According to DFT-r2SCAN, ZrBeSi (P-6m2, No. 187) has a formation energy from the elements of -0.78 eV/atom.